DFT results

Crystal  Space group  Case  Theory  Remark  Result  measured
cubic CuCoNb6  Pm-3  -  WC  -  V/N 16.1 Å³/atom  -
orthorhombic titanium orthosilicate  Cmmm  (001) plane strained biaxially by -2%  r²SCAN  -  strain energy 12.18 meV per atom; ⟨σ_∥⟩ (tension positive) -10.54 GPa  -
trigonal In8N5P3  P3m1  -  GGA-PBE  -  V/N 19.5 Å³/atom  -
hafnium diselenide  -  two-dimensional structure  r²SCAN  -  ionization potential (IP) 5.77 eV  -
Dy2CoTl8  P4/mmm  -  GGA-PBE  -  ΔH_f -0.06 eV atom⁻¹  -
trigonal Al3AsP2  P3m1  -  PET-OMat-S (machine-learned potential)  -  minimum optical phonon frequency ω_min at the Γ point (imaginary modes negative) 74.93 1/cm  -
HfZrCrN3  P3m1  +1.5% uniaxial strain along [1-100]  GGA-PBEsol  -  average transverse strain -0.411 %  -
TiSn3S6Se2  Cm  +2.4% biaxial strain in the (001) plane  GGA-PBEsol  -  lattice parameter a 12.66 angstrom; b 7.690 angstrom; lattice constant c 7.175 angstrom; mass density 4.356 g/cm3; average nearest-neighbour interatomic distance 2.510 angstrom; shortest bond length from S to its first coordination sphere 2.334 angstrom  -
hexagonal Ag2Ba2CS  P-6m2  -  revPBE+D3(BJ)  doubtful  density of electronic states g(E) within roughly 0.2 eV on either side of the Fermi level 0.116 states/eV per atom  -
B1 silver fluoride  -  -  LDA  doubtful  density of electronic states g(E) within roughly 0.2 eV on either side of the Fermi level 0.256 states/eV per atom  -
SnGePCl  -  two-dimensional structure, strained +1.5% along both in-plane axes  rev-vdW-DF2  doubtful  orientationally averaged effective hole mass (harmonic average) 0.423 m₀  -
TiNbGe2  Cmmm  at 5 GPa  r²SCAN  -  density of electronic states g(E) within roughly 0.2 eV on either side of the Fermi level 0.459 states/eV per atom; average v_F 4.496 10⁵ m/s  -
tetragonal ordered Fe2As0.5P0.5  P4mm  (001) plane strained biaxially by -1.2%  GGA-PBEsol  -  magnetic moment 0.00 Bohr magnetons per atom  -
monoclinic Al3Ga2NP4  Cm  (100) plane strained biaxially by -1.5%  HSE06@PBE  -  calculated direct gap E_g,dir 1.948 eV  -
tetragonal titanium dioxide  P42/nmc  -  GGA-PBE  doubtful  orientationally averaged effective hole mass (harmonic average) 1.161 m₀  TiO2 (anatase, I41/amd): hole mass = 0.8 m_e (298 K)
monoclinic Ge4S2SeTe  Pm  (001) plane strained biaxially by +1%  r²SCAN  -  calculated bandgap energy 0.92 eV  -